Nb₂O₅ (space group Cmmm, #65) | PBE | mass density 4.481 g/cm^3 | average nearest-neighbor distance 1.943 Å | lattice parameter along the a axis 3.851 Å | cell parameter along the b axis 13.18 Å | length of lattice vector c 3.881 Å | average bond length from Nb to its 6 closest atoms 2.005 Å; vs lab value: Nb2O5 (phase not stated): density 4.47 g/cm³ (theoretical (fully dense))
Pb₄TeS₃ (space group Pm3̄m, #221) | PBE | mass density 7.408 g/cm^3 | average nearest-neighbor distance 3.090 Å | lattice parameter along the a axis 6.179 Å | average bond length from S to its 6 closest atoms 3.090 Å | average bond length from Te to its 6 closest atoms 3.090 Å
L12 PdAu3 (space group Pm-3m) | PBE | mass density 16.81 g/cm^3 | average nearest-neighbor distance 2.899 Å | lattice parameter along the a axis 4.099 Å | average bond length from Pd to its 12 closest atoms 2.899 Å | average bond length from Au to its 12 closest atoms 2.899 Å
Ti₄Ta₂NbVSi₈ (space group Cmmm, #65) | PBE | mass density 6.396 g/cm^3 | average nearest-neighbor distance 2.567 Å | lattice parameter along the a axis 7.103 Å | cell parameter along the b axis 8.986 Å | length of lattice vector c 7.500 Å | average bond length from V to its 12 closest atoms 2.746 Å
MnSnO₃ (space group R32, #155) | PBEsol (remark: not the ground state) | mass density 6.173 g/cm^3 | average nearest-neighbor distance 2.072 Å | lattice parameter along the a axis 5.372 Å | length of lattice vector c 14.32 Å | average bond length from Mn to its 6 closest atoms 2.187 Å
YInAl₂O₆ (space group R32, #155) | PBEsol | mass density 5.864 g/cm^3 | average nearest-neighbor distance 1.945 Å | lattice parameter along the a axis 5.222 Å | length of lattice vector c 12.72 Å | average bond length from Y to its 3 closest atoms 2.186 Å | average bond length from In to its 3 closest atoms 2.107 Å
In₂Ga₃AlAs₅P (space group P1, #1) | PBE | mass density 4.826 g/cm^3 | average nearest-neighbor distance 2.486 Å | lattice parameter along the a axis 5.849 Å | cell parameter along the b axis 5.863 Å | length of lattice vector c 9.217 Å | average bond length from As to its 4 closest atoms 2.548 Å
RbK₃Hg₂O₄ (space group Amm2, #38) | PBEsol | mass density 5.054 g/cm^3 | average nearest-neighbor distance 2.252 Å | lattice parameter along the a axis 5.591 Å | cell parameter along the b axis 5.599 Å | length of lattice vector c 14.02 Å | average bond length from K to its 5 closest atoms 2.789 Å
KRb3NiHgO4 (space group Amm2) | PBE | mass density 4.290 g/cm^3 | average nearest-neighbor distance 2.235 Å | lattice parameter along the a axis 5.915 Å | cell parameter along the b axis 5.897 Å | length of lattice vector c 13.73 Å | average bond length from Ni to its 2 closest atoms 1.699 Å
Hf₂SiGeO₈ (space group Immm, #71) | PBE | mass density 7.508 g/cm^3 | average nearest-neighbor distance 1.886 Å | lattice parameter along the a axis 6.052 Å | cell parameter along the b axis 6.472 Å | length of lattice vector c 6.615 Å | average bond length from Ge to its 6 closest atoms 1.960 Å
TiNb2Al8 (space group C2/m) | PBE | mass density 4.189 g/cm^3 | average nearest-neighbor distance 2.728 Å | lattice parameter along the a axis 9.513 Å | cell parameter along the b axis 3.846 Å | length of lattice vector c 10.01 Å | lattice angle β of the conventional cell 103.3 degrees
Y₆TaNbO₁₄ (space group C2/m, #12) | PBEsol | mass density 6.014 g/cm^3 | average nearest-neighbor distance 2.084 Å | lattice parameter along the a axis 10.42 Å | cell parameter along the b axis 7.349 Å | length of lattice vector c 7.435 Å | lattice angle β of the conventional cell 90.02 degrees
NaLiZrMoO₆ (space group R3, #146) | PBE | mass density 4.407 g/cm^3 | average nearest-neighbor distance 1.985 Å | lattice parameter along the a axis 5.378 Å | length of lattice vector c 14.13 Å | average bond length from Li to its 3 closest atoms 2.144 Å | average bond length from Na to its 3 closest atoms 2.324 Å
PdPt₃Ge₂Si₂ (space group Pm, #6) | PBE | mass density 11.52 g/cm^3 | average nearest-neighbor distance 2.455 Å | lattice parameter along the a axis 5.738 Å | cell parameter along the b axis 3.670 Å | length of lattice vector c 6.115 Å | lattice angle β of the conventional cell 90.31 degrees
In₄Al₂As₃N₃ (space group Cm, #8) | PBE | mass density 5.426 g/cm^3 | average nearest-neighbor distance 2.192 Å | lattice parameter along the a axis 20.07 Å | cell parameter along the b axis 3.903 Å | length of lattice vector c 6.096 Å | lattice angle β of the conventional cell 90.30 degrees
AlGa₃P₂As₂ (space group Fmm2, #42) | PBE | mass density 4.184 g/cm^3 | average nearest-neighbor distance 2.417 Å | lattice parameter along the a axis 7.949 Å | cell parameter along the b axis 7.949 Å | length of lattice vector c 11.25 Å | average bond length from Al to its 4 closest atoms 2.429 Å
LiCuAl10O16 (space group P2/m) | PBEsol | mass density 3.898 g/cm^3 | average nearest-neighbor distance 1.836 Å | lattice parameter along the a axis 5.633 Å | cell parameter along the b axis 5.670 Å | length of lattice vector c 7.952 Å | lattice angle β of the conventional cell 90.09 degrees
InAlGaN₃ (space group Cm, #8) | PBE | mass density 5.543 g/cm^3 | average nearest-neighbor distance 1.966 Å | lattice parameter along the a axis 12.22 Å | cell parameter along the b axis 3.289 Å | length of lattice vector c 7.824 Å | lattice angle β of the conventional cell 104.9 degrees
Sc₃Al₂N₅ (space group R3̄m, #166) | PBEsol | mass density 4.279 g/cm^3 | average nearest-neighbor distance 2.137 Å | average bond length from Al to its 6 closest atoms 2.096 Å
Al₃InN₄ (space group Pmmm, #47) | PBEsol | mass density 5.515 g/cm^3 | average nearest-neighbor distance 2.051 Å | lattice parameter along the a axis 2.966 Å | cell parameter along the b axis 4.255 Å | length of lattice vector c 6.007 Å | average bond length from Al to its 6 closest atoms 2.091 Å
Ga2PN (space group P-4m2) | PBE | mass density 4.795 g/cm^3 | average nearest-neighbor distance 2.127 Å | average bond length from N to its 4 closest atoms 2.067 Å | average bond length from P to its 4 closest atoms 2.309 Å
In₂SbAs (space group P4̄m2, #115) | PBE | mass density 5.363 g/cm^3 | average nearest-neighbor distance 2.749 Å | average bond length from Sb to its 4 closest atoms 2.840 Å | average bond length from As to its 4 closest atoms 2.718 Å
ScInAl₂O₆ (space group Cm, #8) | PBEsol | mass density 4.500 g/cm^3 | average nearest-neighbor distance 1.873 Å | lattice parameter along the a axis 12.62 Å | cell parameter along the b axis 3.148 Å | length of lattice vector c 5.930 Å | lattice angle β of the conventional cell 104.1 degrees
Ta₃AsP₂ (space group Cm, #8) | PBEsol | mass density 11.76 g/cm^3 | average nearest-neighbor distance 2.522 Å | lattice parameter along the a axis 11.86 Å | cell parameter along the b axis 3.348 Å | length of lattice vector c 10.07 Å | lattice angle β of the conventional cell 106.3 degrees